| compound | space group | functional | result |
|---|---|---|---|
| SrZnCuGe2 | I-4m2, no. 119 | hybrid DFT (HSE06) | C33 131.5 GPa; C44 56.66 GPa; ν_H 0.206; aggregate compressional wave velocity V_P 4.668 km s⁻¹; polycrystalline transverse sound velocity 2.840 km s⁻¹; Debye temperature derived from elastic moduli 346.9 K |
| KNaMg2As2 | P4mm, no. 99 | DFT (PBEsol) | C33 42.17 GPa; C44 10.07 GPa; ν_H 0.273; aggregate compressional wave velocity V_P 4.253 km s⁻¹; polycrystalline transverse sound velocity 2.378 km s⁻¹; Debye temperature derived from elastic moduli 270.3 K |
| Li2Ni3Si | R-3m, no. 166 | DFT (PBEsol) | C33 237.0 GPa; C44 63.24 GPa; ν_H 0.269; aggregate compressional wave velocity V_P 6.466 km s⁻¹; polycrystalline transverse sound velocity 3.637 km s⁻¹; Debye temperature derived from elastic moduli 526.2 K |
| KCdP | P4/nmm, no. 129 | DFT (PBEsol) | C33 48.36 GPa; C44 14.91 GPa; ν_H 0.254; aggregate compressional wave velocity V_P 3.834 km s⁻¹; polycrystalline transverse sound velocity 2.203 km s⁻¹; Debye temperature derived from elastic moduli 249.0 K |
| WNb2Rh3 | P4/mmm, no. 123 | DFT (PBEsol) | C33 440.8 GPa; C44 135.3 GPa; ν_H 0.326; aggregate compressional wave velocity V_P 5.696 km s⁻¹; polycrystalline transverse sound velocity 2.897 km s⁻¹; Debye temperature derived from elastic moduli 391.7 K |
| Sc3Au2Pt | P4/mmm | DFT (PBEsol) | C33 160.2 GPa; C44 52.56 GPa; polarization-averaged intraband plasma energy 5.394 eV; ħω_p,ab 5.915 eV; free-carrier plasma energy in the c direction 4.159 eV; product of resistivity and electron mean free path, averaged over directions 9.711 10⁻¹⁶ Ω m² |
| ThCdNAs | R-3m, no. 166 | revPBE0+SOC | C33 144.9 GPa; C44 52.51 GPa; ν_H 0.265; aggregate compressional wave velocity V_P 4.257 km s⁻¹; polycrystalline transverse sound velocity 2.407 km s⁻¹; Debye temperature derived from elastic moduli 288.6 K |
| Pd5In | R32, no. 155 | DFT (PBEsol) | C33 285.1 GPa; C44 39.97 GPa; polarization-averaged intraband plasma energy 4.700 eV; ħω_p,ab 5.183 eV; free-carrier plasma energy in the c direction 3.543 eV; product of resistivity and electron mean free path, averaged over directions 10.86 10⁻¹⁶ Ω m² |
| SrNiRuGe2 | I-4m2 | DFT (PBEsol) | C33 100.4 GPa; C44 67.31 GPa; polarization-averaged intraband plasma energy 3.729 eV; ħω_p,ab 3.411 eV; free-carrier plasma energy in the c direction 4.294 eV; product of resistivity and electron mean free path, averaged over directions 19.02 10⁻¹⁶ Ω m² |
| ZrTa2Mo6 | P-31m | DFT (PBEsol) | C33 288.6 GPa; C44 105.1 GPa; ν_H 0.335; aggregate compressional wave velocity V_P 5.464 km s⁻¹; polycrystalline transverse sound velocity 2.722 km s⁻¹; Debye temperature derived from elastic moduli 358.8 K |
| Ag2CuSbSe4 | I-42m, no. 121 | DFT (PBEsol) | C33 75.43 GPa; C44 21.00 GPa; ν_H 0.393; aggregate compressional wave velocity V_P 3.618 km s⁻¹; polycrystalline transverse sound velocity 1.522 km s⁻¹; Debye temperature derived from elastic moduli 175.3 K |
| Ca2ZnSnN | P4/mmm | DFT (PBEsol) | C33 139.9 GPa; C44 59.85 GPa; polarization-averaged intraband plasma energy 3.494 eV; ħω_p,ab 2.368 eV; free-carrier plasma energy in the c direction 5.041 eV; product of resistivity and electron mean free path, averaged over directions 22.70 10⁻¹⁶ Ω m² |